First-principles data

Q: What does PBEsol on HSE06 geometries give for Ga on Al's site next to N on O's site in α-Al2O3 (R-3c) (charge +2, spin 1/2, about C1 symmetry, nucleus: O with 4 Al at 1.84 to 2.01 Å, 2.41 Å from the atom with the most spin)?
A: The ¹⁷O A<sub>iso</sub> is -9.32 MHz, the anisotropic part b of the ¹⁷O hyperfine interaction (A∥ = a<sub>iso</sub> + 2b) is -16.8 MHz, the e²qQ/h for ¹⁷O is 1.90 MHz and the spin-up minus spin-down electron count in the atom's Voronoi cell is 0.100 electrons.

Task: estimate the HSE06 result for a substitutional hafnium impurity at the zirconium site complexed with an oxygen self-interstitial (Hf<sub>Zr</sub>–O<sub>i</sub>) in monoclinic ZrO<sub>2</sub> (#14) (charge +1, spin 1/2, about C1 symmetry, nucleus: O with 1 O at 1.37 Å, 2 Zr at 2.19 to 2.30 Å and 1 Hf at 2.36 Å, 1.37 Å from the atom with the most spin) (remark: this charge is never the stable one).
Answer: ¹⁷O A<sub>iso</sub> -19.6 MHz, anisotropic part b of the ¹⁷O hyperfine interaction (A∥ = a<sub>iso</sub> + 2b) -33.0 MHz, e²qQ/h for ¹⁷O -15.6 MHz, EFG asymmetry (V<sub>xx</sub> − V<sub>yy</sub>)/V<sub>zz</sub> 0.29, spin-up minus spin-down electron count in the atom's Voronoi cell 0.163 electrons and s-projected spin magnetization within the atom's PAW sphere 0.003 electrons

Q: What does r2SCAN on HSE06 geometries give for a substitutional barium impurity at the hafnium site complexed with a substitutional fluorine impurity at the oxygen site (Ba<sub>Hf</sub>–F<sub>O</sub>) in baddeleyite-type HfO<sub>2</sub> (charge 0, spin 1/2, on the O site with 3 Hf at a mean 2.08 Å, about C1 symmetry, nucleus: O with 1 O at 2.04 Å and 4 Hf at 2.13 to 2.76 Å, with the most spin) (remark: this charge is never the stable one; in a test radical the isotropic part was over 25% off the all-electron value)?
A: The ¹⁷O A<sub>iso</sub> is -109 MHz and the anisotropic part b of the ¹⁷O hyperfine interaction (A∥ = a<sub>iso</sub> + 2b) is -83.2 MHz.

Task: estimate the r2SCAN on HSE06 geometries result for a substitutional aluminum impurity at the hafnium site complexed with a substitutional lanthanum impurity at the hafnium site (Al<sub>Hf</sub>–La<sub>Hf</sub>) in Hf1 O4 Zr1 (#7) (polar orthorhombic phase, Hf and Zr in alternate (001) planes, charge -1, spin 1/2, about C1 symmetry, nucleus: O with 1 Al at 1.88 Å, 1 Zr at 2.28 Å and 1 La at 2.60 Å, with the most spin) (remark: this charge is never the stable one; in a test radical the isotropic part was over 25% off the all-electron value).
Answer: ¹⁷O A<sub>iso</sub> -89.3 MHz and anisotropic part b of the ¹⁷O hyperfine interaction (A∥ = a<sub>iso</sub> + 2b) -91.4 MHz

Task: estimate the r2SCAN on HSE06 geometries result for Y on Ge's site next to Y on Ge's site in alpha-quartz GeO2 (P3121) (charge -1, spin 1/2, about C1 symmetry, nucleus: O with 1 Ge at 1.81 Å, with the most spin) (remark: this charge is never the stable one; in a test radical the isotropic part was over 25% off the all-electron value).
Answer: ¹⁷O A<sub>iso</sub> -93.3 MHz and anisotropic part b of the ¹⁷O hyperfine interaction (A∥ = a<sub>iso</sub> + 2b) -130 MHz